Compound  Space group  Functional  Volume [Å^3/atom]
V3Mn20C6  Fm-3m, no. 225  DFT-PBE  9.7